HSE06 hybrid DFT predicts that rhombohedral Cd3Be2SSe4 (space group R3m) has an electron effective mass of 0.18 m_0.

DFT (PBEsol) predicts that tetragonal Ba3Y2S6 (space group I4/mmm) has an electron effective mass of 0.99 m_0.